Simulation summary

crystal  symmetry  method  magnetization M [μ_B/atom]
Si4C2ON2  #62  DFT-r2SCAN  0.00